Calculations on Ti₂NbC₂ in C2/c with HSE06 yield a calculated band gap of 0.0 eV.
With r2SCAN, we obtain for Ga₅AlP₆ in P3m1 a volume of 20 Å³ per atom.